{"formula": "In-Zn-O in the amorphous phase (In:Zn at. ratio 1:2)", "case": "Zn atom (with a share of the trapped electrons; neighbours O at 1.94, 1.97 and 2.07 Å; nearest metal Zn at 2.51 Å; 1.54 Å from the defect) at an O vacancy (charge 0; the missing O was bonded to 2 In and 2 Zn; nearest metals Zn at 1.5 Å, Zn at 1.6 Å, In at 2.3 Å, In at 2.6 Å and Zn at 2.9 Å)", "xc": "r2SCAN", "remark": "such values missed their lab check; a learned potential made the glass; the sign means little, as η is near 1", "⁶⁷Zn quadrupolar coupling constant C_Q [MHz]": 15.1, "EFG asymmetry parameter η": 0.99}
{"formula": "Ga-Zn-O in the amorphous phase (Ga:Zn at. ratio 1:5)", "case": "Zn atom (bonded to 4 O; 3.23 Å from the defect) at an O vacancy holding one H (charge -1; as H on metal; the missing O was bonded to 1 Ga and 2 Zn; nearest metals Ga at 1.5 Å, Zn at 1.5 Å, Zn at 1.9 Å, Zn at 3.1 Å and Zn at 3.2 Å)", "xc": "r2SCAN", "remark": "such values missed their lab check; a learned potential made the glass; it may ionize in a larger cell; metals trap two of the electrons, and in HSE06 such forms are almost never as stable as charge +1; the sign means little, as η is near 1", "⁶⁷Zn quadrupolar coupling constant C_Q [MHz]": -23.6, "EFG asymmetry parameter η": 0.92}
{"formula": "In-Zn-O in the amorphous phase (In:Zn at. ratio 2:1)", "case": "Zn atom (bonded to 4 O at 2.00 to 2.02 Å), sample 8, generated by quenching, no defect introduced", "xc": "HSE06 on r²SCAN geometries", "remark": "such values missed their lab check; a learned potential made the glass", "⁶⁷Zn quadrupolar coupling constant C_Q [MHz]": 11.2}
{"formula": "amorphous In-Zn oxide (In:Zn = 1:3)", "case": "Zn atom (bonded to 4 O at 1.91 to 2.00 Å), defect-free, quenched sample 7", "xc": "HSE06 on r²SCAN geometries", "remark": "such values missed their lab check; a learned potential made the glass", "⁶⁷Zn quadrupolar coupling constant C_Q [MHz]": -16.0}
{"formula": "amorphous Ga-Zn oxide (Ga:Zn = 1:1)", "case": "Zn atom (bonded to 3 O and 1 H; to 4 O without the defect; 1.72 Å from the defect) at an O vacancy holding one H (charge -1; as H on metal; the missing O was bonded to 2 Ga and 1 Zn; nearest metals Ga at 1.2 Å, Ga at 1.8 Å, Zn at 2.1 Å, Ga at 3.4 Å and Ga at 3.7 Å)", "xc": "r2SCAN", "remark": "such values missed their lab check; a learned potential made the glass; metals trap two of the electrons", "⁶⁷Zn quadrupolar coupling constant C_Q [MHz]": 15.8, "EFG asymmetry parameter η": 0.16}
{"formula": "In-Zn-O in the amorphous phase (In:Zn at. ratio 1:5)", "case": "Zn atom (bonded to 4 O at 1.94 to 1.99 Å), sample 4, generated by quenching, no defect introduced", "xc": "HSE06 on r²SCAN geometries", "remark": "such values missed their lab check; a learned potential made the glass", "⁶⁷Zn quadrupolar coupling constant C_Q [MHz]": 8.4}
{"formula": "Ga-Zn-O in the amorphous phase (Ga:Zn at. ratio 1:2)", "case": "Zn atom (neighbours O at 1.90, 1.99 and 2.00 Å; H at 1.68 Å; nearest metal Zn at 2.56 Å; 1.68 Å from the defect) at interstitial H (charge -1; as H on metal; nearest metals Zn at 1.7 Å, Zn at 1.7 Å, Zn at 2.6 Å, Ga at 2.7 Å and Zn at 2.7 Å)", "xc": "r2SCAN", "remark": "such values missed their lab check; a learned potential made the glass; usually not the lowest form at this charge; the sign means little, as η is near 1", "⁶⁷Zn quadrupolar coupling constant C_Q [MHz]": 18.9, "EFG asymmetry parameter η": 0.85}
{"formula": "amorphous InGaZnO_x (In/Ga/Zn molar ratio 2/1/3)", "case": "Zn atom (bonded to 4 O at 1.90 to 2.03 Å), sample 5, generated by quenching, no defect introduced", "xc": "r2SCAN", "remark": "such values missed their lab check; a learned potential made the glass", "⁶⁷Zn quadrupolar coupling constant C_Q [MHz]": 12.4, "EFG asymmetry parameter η": 0.88}